DFT results

Crystal & Space group & Functional & Result \\
\hline
NaPaTe$_4$Tl$_2$ & No. 10 & r2SCAN+rVV10 & average volume per atom 34.3 Å^3/atom \\
Laves phase Bi$_2$Cs & No. 227 & r2SCAN+rVV10 & D(E$_F$) 0.43 per eV per atom \\
monoclinic O$_3$Y$_2$ & - & DFT-r2SCAN & single-crystal elastic constant C11 203 GPa; single-crystal elastic constant C12 129 GPa; single-crystal elastic constant C13 89.8 GPa; single-crystal elastic constant C22 276 GPa; single-crystal elastic constant C23 94.0 GPa; single-crystal elastic constant C33 307 GPa \\
NpO$_4$Zn & No. 65 & DFT-HSE06 & computed band-gap energy 3.11 eV \\